Computed values

- TiZrSnSiO8 [P-1]: rigid-ion Morse (force field) (remark: doubtful: the cell and its end members may not have kept one structure) energy of mixing from TiSn2SiO8 and TiZr2SiO8 in the C2/m structure -0.178 meV/atom